Computed values

orthorhombic K₂SnAs₂ in Ibam by DFT (r2SCAN) (remark: doubtful) -> me* 0.19 m0
monoclinic ordered In₀.₅Al₀.₅BN₂ in Pm, biaxially strained by +2% in the (010) plane by HSE06@PBE -> calculated lowest direct band-gap energy E_dir 1.678 eV
WO3 in Pm-3m by DFT-PBE -> calculated lowest direct band-gap energy E_dir 1.690 eV [observed: WO3 (P21/c): smallest direct gap = 3.5 eV (direct optical gap, photoelectrochemical)]
cubic EuTe in Fm-3m, uniaxial ε_[111] = +2%, ε⊥ = 0 by DFT-PBE (remark: doubtful) -> density of electronic states g(E) within roughly 0.2 eV on either side of the Fermi level 0.573 states/eV per atom, spin polarisation in the vicinity of the Fermi level 84.54 %
orthorhombic BC₂O in Pmm2, lattice parameters set to BC₂N values by MS2 -> density of electronic states g(E) within roughly 0.2 eV on either side of the Fermi level 0.188 states/eV per atom, average electron speed at the Fermi level 6.312 10⁵ m/s
rhombohedral CaAl₂TiO₆ in R32 by hybrid DFT (HSE06) -> calculated bandgap energy 3.5 eV
MoSeTe in P-6m2, +1.5% uniaxial strain along [1-100] by GW (G₀W₀@PBE) -> calculated bandgap energy 0.9 eV
Ge3N4 in P31c by DFT (r2SCAN) (remark: doubtful: it includes the strain energy of another functional's geometry) -> E_f -0.2 eV per atom [observed: Ge3N4 (phase not stated): formation enthalpy = -68.2 kJ/mol (298 K)]
monoclinic TiV₃O₈ in P2/m, external pressure of 15 GPa by DFT (LDA) -> density of electronic states g(E) within roughly 0.4 eV on either side of the Fermi level 0.556 states/eV per atom, spin polarisation in the vicinity of the Fermi level 45.49 %, maximum local spin moment 0.786 μB
monoclinic Y₂InVO₇ in Cm by SCAN (remark: doubtful) -> reciprocal of the direction-averaged inverse hole effective mass 3.640 m0
rhombohedral ScBi₂AlO₆ in R3, under biaxial strain of +3% in the (0001) plane, other dimensions fixed by hybrid DFT (HSE06) -> calculated lowest direct band-gap energy E_dir 4.366 eV
monoclinic In₂Ga₂N₃As in Pm, [100] axis strained uniaxially by +0.75% by GFN1-xTB (tight binding) -> atomic volume 17 A^3/atom
tetragonal CoZnGe₄ in I4/mcm by DFT-PBE -> maximum local spin moment 0.000 μB
HfTiO4 in P21/c, +6.75% shear strain between [001] and [010] by SevenNet-l3i5+D3(BJ) (machine-learned potential) -> E(ε) − E(0) 29.11 meV/atom, shearing stress 11.93 GPa
Li2Nb4O11 in C2/m by revPBE -> calculated bandgap energy 2.5 eV
orthorhombic Ti₃W₂VN₆ in Amm2 by MS2 -> density of electronic states g(E) within roughly 0.4 eV on either side of the Fermi level 0.373 states/eV per atom
orthorhombic Mg₇PbSe₆Te₂ in Amm2, [001] axis strained uniaxially by -1.2% by HSE06@PBE -> calculated bandgap energy 2.4 eV
Sn2Ge3SiN8 in Cm, +1.2% uniaxial strain along [001] by HSE06@PBE -> calculated bandgap energy 2.2 eV
orthorhombic Zr₂HfSiO₈ in Cmmm, lattice parameters set to Zr₂TiSiO₈ values by DFT-PBE -> mean NN distance 1.905 angstrom, ⟨dNN⟩ (Hf site, 6-fold coordination) 2.077 angstrom
monoclinic Sc₂Ga₃AlN₆ in P2/m by SevenNet-l3i5 (machine-learned potential) -> atomic volume 10 A^3/atom
trigonal ordered SnS₀.₅Se₁.₅ in P3m1 by PBE+D3(BJ) -> E_f -0.2 eV per atom
normal spinel Mg₂TiO₄ by MS2 (remark: doubtful) -> me* 2.76 m0
delta-WN in P-6m2, biaxially strained by -0.75% in the (0001) plane by DFT-PBEsol -> relative change in the (0001) interplanar spacing 0.624 %
orthorhombic Ba₃SmV₂O₈ in Amm2 by PBE+U -> E_f -3.0 eV per atom